Computed values

α-cristobalite SiO2(101) surface with a single-silanol density of 4.9 nm⁻², reaction O-WF5* + GeH4 → O-WHF4* + GeH3F (ligand swap with a co-reactant; following O-H* + WF6 → O-WF5* + HF; the grafted W is bonded to one O of the surface), 1.63 nm² supercell / r2SCAN+rVV10 / zero-point correction to the activation barrier (from the adsorbed state) 0.05 eV / zero-point correction to the transition-state energy (relative to the separated reactants) 0.09 eV / zero-point correction to the adsorption energy before reaction 0.04 eV / zero-point correction to the reaction energy (from the separated reactants to the separated products) 0.03 eV
single F-for-O substitution in a low-density model of amorphous InGaZnO4 at 5.53 g/cm³, on O site, pre-defect bond distances to Zn/In/In = 1.96/2.05/2.07 Å, EC − EF = 0, w.r.t. ½F2 and ½O2 / DFT-HSE06 (remark: a learned potential made the glass; not checked against measurements; one site in one model; the ion has left its site, so it's more like an interstitial near a neutral vacancy) / formation energy (charge -1) -0.67 eV
Ru(C6H6)(TMM)-based thermal ALD of Ru on a Ru(0001) substrate with HCOOH as the reactant gas, doses: 10 Pa for 2 s then 100 Pa for 10 s, with 5 s purges, tmm: trimethylenemethane / a mean-field microkinetic model on optB88-vdW//rev-vdW-DF2 (worse than guessing on published processes) (remark: this model missed its lab check; the model has no sink for the precursor's carbon, so any that stays limits growth; no sign that the precursor is stable) / highest temperature of the ALD window (scanned from 50 to 400 °C) 400 °C
Si dangling bond (backed by three O) with added H near the interface of SiO2 on Si(001) (model 4), d_int = 3.3 Å (in a-SiO2, from interface #1) / DFT-HSE06 (remark: one site in one model; a lower structure may be missing; this method missed its lab check) / binding energy (positive if bound) relative to a free H atom (charge 0 before and after) 4.23 eV / binding energy (positive if bound) relative to a free H atom (Fermi level at the CBM of Si) 4.23 eV
Si(100)-(2×1), with one H on each dimer atom, etch step (*O)(*Si)(*SiH)SiH + HCl(g) → (*O)(*SiH)SiHCl + *SiH (HCl breaking the Si-Si back bond; O inserted in one of its back bonds), 1.18 nm² cell / transition-state theory on HSE06-D3(BJ)//r2SCAN+rVV10 with a ωB97M-V cluster correction (remark: r2SCAN+rVV10 missed its lab check on barriers) / log10 of the rate of crossing the barrier in s⁻¹ (from the gas at 1 Torr, per free site, 25 °C) -20.9 / log10 of the rate of crossing the barrier in s⁻¹ (from the gas at 1 Torr, per free site, 250 °C) -10.7 / log10 of the rate of crossing the barrier in s⁻¹ (from the gas at 1 Torr, per free site, 600 °C) -5.2 / log10 of the rate constant of crossing the barrier in s⁻¹ (from the adsorbed state, 25 °C) -14.4 / log10 of the rate constant of crossing the barrier in s⁻¹ (from the adsorbed state, 250 °C) -3.2
the reaction AlH(acac)* → Al(acac)* + H* on Mo(110), acac: acetylacetonate / harmonic transition-state theory on RPBE//rev-vdW-DF2 (remark: no saddle, as the path falls straight to the products) / log10 of the forward rate constant in s⁻¹ (200 °C) 11.0 / log10 of the forward rate constant in s⁻¹ (300 °C) 11.3 / log10 of the forward rate constant in s⁻¹ (400 °C) 11.5 / log10 of the backward rate constant in s⁻¹ (300 °C, per site at unit coverages) 9.5
aqueous cleavage of the Si-Cl bond of Si(OSiH3)2(OH)-Cl (a cluster model of SiO2 with leftover Cl) by acid hydrolysis with H3O⁺, explicit solvation by 3 further H2O, 1 mol dm⁻³ etchant, by an associative mechanism / ωB97M-V/SMD//B3LYP-D4 (remark: this method missed its lab check; the change with temperature is unreliable; probably too high, as the hydronium must stay beside the bond) / Gibbs energy barrier at 80 °C (largest rise from the reactants or any minimum reached first) 82.1 kJ/mol / log10 of the Eyring rate per bond in s⁻¹ (80 °C, 1 mol/L of etchant) 0.7 / Gibbs energy barrier at 160 °C (largest rise from the reactants or any minimum reached first) 100.1 kJ/mol / log10 of the Eyring rate per bond in s⁻¹ (160 °C, 1 mol/L of etchant) 0.9
monoclinic HfO2 in P21/c, complex of N in an interstitial position and F substituting for O, ground-state structure at each charge state q / DFT-HSE06 (remark: the pair may not be bound; not checked against measurements) / relaxation volume (charge +2, Fermi level at the valence band top) 3.5 Å³ / relaxation volume (charge +2, Fermi level at the conduction band bottom) 3.6 Å³ / slope of the formation energy with tensile biaxial strain in the (001) plane (charge +2, Fermi level at the valence band top) -53 meV/% / slope of the formation energy with tensile strain under uniaxial stress along [100] (charge +2, Fermi level at the valence band top) 28 meV/%